| Compound | Space group | Case | Method | Remark | Result |
|---|---|---|---|---|---|
| hydroxylated α-Al2O3 (0001) facet with bridge-bonded OH at a surface concentration of 15.3/nm² | - | C atom (in C8H10O2Ru; bonded to 3 C and Ru; one of 2 alike) of the adsorbed product of the step Ru(dmbd)(CO)3 → Ru(dmbd)(CO)2* + CO (dmbd = 2,3-dimethylbutadiene), coverage 0.73 per nm² | r2SCAN on r2SCAN+rVV10 geometries | the product may have lower forms | Bader charge of C (ground state) -0.10 e; Bader charge of C (with the core hole, counting its charge) -1.18 e; adsorbate's gain of Bader electrons with the core hole (which overstates the charge transfer) 0.15 |
| bare TiN (100) substrate | - | C atom (bonded to 2 H, N and C; one of 2 alike) of intact adsorbed trimethyl(pyrrolidino)silane, coverage 0.86 per nm² | r2SCAN on r2SCAN+rVV10 geometries | - | Bader charge of C (ground state) 0.36 e; range of the initial-state C 1s shifts over the like atoms (highest less lowest) 0.11 eV |
| amorphous SiO2 with a surface OH density of 4.1 nm⁻² | - | C atom (in a molecule with no bond to the surface; bonded to 3 H and C; one of 3 alike) of intact adsorbed NEt3, coverage 0.69 per nm² | r2SCAN on r2SCAN+rVV10 geometries | one small patch, and a learned potential made the glass; the surface is metastable, as it has a lower form; at best metastable, as a reacted form is lower | Bader charge of C (ground state) 0.03 e; Bader charge of C (with the core hole, counting its charge) -1.12 e; adsorbate's gain of Bader electrons with the core hole (which overstates the charge transfer) 0.05 |
| bare (110)-oriented molybdenum surface | - | C atom (bonded to O and Ru, and to 3 Mo of the surface; one of 3 alike) of intact adsorbed tricarbonyl(2,3-dimethylbutadiene)ruthenium, coverage 0.89 per nm² | r2SCAN on r2SCAN+rVV10 geometries | at best metastable, as a reacted form is lower | Bader charge of C (ground state) -0.09 e; Bader charge of C (with the core hole, counting its charge) -0.64 e; adsorbate's gain of Bader electrons with the core hole (which overstates the charge transfer) 1.03; range of the initial-state C 1s shifts over the like atoms (highest less lowest) 0.16 eV |
| Si(100)-p(2×2) (clean, buckled dimers) | - | C atom (bonded to 3 H and N; one of 10 alike) of intact adsorbed Ta(NMe2)5, coverage 0.85 per nm² | r2SCAN on r2SCAN+rVV10 geometries | partly dissociated, with a bond stretched by over 18%; at best metastable, as a reacted form is lower | Bader charge of C (ground state) 0.33 e; Bader charge of C (with the core hole, counting its charge) -0.79 e; adsorbate's gain of Bader electrons with the core hole (which overstates the charge transfer) 0.23; range of the initial-state C 1s shifts over the like atoms (highest less lowest) 1.19 eV |
| bare (0001)-oriented ruthenium surface | - | C atom (bonded to H and 2 C; one of 2 alike) of intact adsorbed MgCp2, coverage 0.99 per nm² | r2SCAN on r2SCAN+rVV10 geometries | partly dissociated, with a bond stretched by over 18% | Bader charge of C (ground state) -0.12 e; Bader charge of C (with the core hole, counting its charge) -1.26 e; adsorbate's gain of Bader electrons with the core hole (which overstates the charge transfer) 0.78 |
| bare (111)-oriented rhodium surface | - | C atom (bonded to 3 H and Si; one of 2 alike) of intact adsorbed SiMe2(NMe2)2, coverage 1.01 per nm² | r2SCAN on r2SCAN+rVV10 geometries | the hole is probably overscreened in this small cell | Bader charge of C (with the core hole, counting its charge) -1.45 e; adsorbate's gain of Bader electrons with the core hole (which overstates the charge transfer) 0.46 |
| hydroxyl-covered monoclinic HfO2(-111) with OH densities of 2.3 nm⁻² (terminal) and 2.3 nm⁻² (bridging) | - | C atom (bonded to O and 2 C, and to O of the surface) of intact adsorbed acetylacetone (enol), coverage 0.76 per nm² | r2SCAN on r2SCAN+rVV10 geometries | at best metastable, as a reacted form is lower; a bond of the surface opens | Bader charge of C (ground state) 1.00 e; Bader charge of C (with the core hole, counting its charge) -0.08 e; adsorbate's gain of Bader electrons with the core hole (which overstates the charge transfer) 0.67 |
| gaseous tetrakis(dimethylamino)silane (Si(NMe2)4) | - | C atom (bonded to 3 H and N; one of 8 alike), isolated molecule | r2SCAN on r2SCAN+rVV10 geometries | - | Bader charge of C (ground state) 0.37 e; Bader charge of C (with the core hole, counting its charge) -0.74 e |
| cubic BN | No. 216 | substitutional C on the B site at the (111) intrinsic stacking fault, charge +1 | r²SCAN | - | Bader charge of C (on the site nearest the fault plane) 1.10 e; distance from C to its nearest atom (on the site nearest the fault plane) 1.505 Å; Bader charge of C (far from the fault) 1.10 e; distance from C to its nearest atom (far from the fault) 1.506 Å |
| bare NiAl (110) substrate | - | C atom (bonded to 3 H and C; one of 4 alike) of intact adsorbed SiH3(NiPr2), coverage 1.08 per nm² | r2SCAN on r2SCAN+rVV10 geometries | partly dissociated, with a bond stretched by over 18% | Bader charge of C (ground state) -0.03 e; range of the initial-state C 1s shifts over the like atoms (highest less lowest) 0.23 eV |
| bare (111)-oriented iridium surface | - | C atom (bonded to 2 C and N, and to Ir of the surface) of intact adsorbed aniline, coverage 0.98 per nm² | r2SCAN on r2SCAN+rVV10 geometries | - | Bader charge of C (ground state) 0.19 e; Bader charge of C (with the core hole, counting its charge) -0.80 e; adsorbate's gain of Bader electrons with the core hole (which overstates the charge transfer) 0.91 |
| bare RuAl (110) substrate | - | C atom (in C4H12N2Si; bonded to 3 H and N; one of 4 alike) of reacted SiH2(NMe2)2 (split into C4H12N2Si (on Al and Ru) and 2 × H (on Ru)), coverage 1.00 per nm² | r2SCAN on r2SCAN+rVV10 geometries | other products may be lower; the hole is probably overscreened in this small cell; a charge-transfer final state, so the main line may lie higher | Bader charge of C (with the core hole, counting its charge) -0.77 e; adsorbate's gain of Bader electrons with the core hole (which overstates the charge transfer) 0.57 |
| hexagonal Re | No. 194 | C on an interstitial site at the deformation-type I2 stacking fault on (0001) | r²SCAN | - | Bader charge of C (on the lowest site in the fault) -1.41 e; distance from C to its nearest atom (on the lowest site in the fault) 2.04 Å; Bader charge of C (far from the fault) -1.42 e; distance from C to its nearest atom (far from the fault) 2.039 Å; relaxation volume (far from the fault) 6.3 Å³ |
| amorphous Si3N4 with 4.3 NH2 and 4.3 NH per nm² | - | C atom (in C9H10O2Ru; bonded to O and Ru) of reacted RuCpEt(CO)2 (inserted into a surface Si-N bond), coverage 0.86 per nm² | r2SCAN on r2SCAN+rVV10 geometries | one small patch, and a learned potential made the glass; the surface is metastable, as it has a lower form; other products may be lower | Bader charge of C (ground state) 0.90 e; Bader charge of C (with the core hole, counting its charge) 0.29 e; adsorbate's gain of Bader electrons with the core hole (which overstates the charge transfer) 0.17 |
| bare CoSi2(111), ending in a Si-Co-Si trilayer | - | C atom (bonded to H and 2 C; one of 2 alike) of intact adsorbed thiophene, coverage 0.91 per nm² | r2SCAN on r2SCAN+rVV10 geometries | - | Bader charge of C (ground state) -0.02 e; Bader charge of C (with the core hole, counting its charge) -1.22 e; adsorbate's gain of Bader electrons with the core hole (which overstates the charge transfer) 0.65 |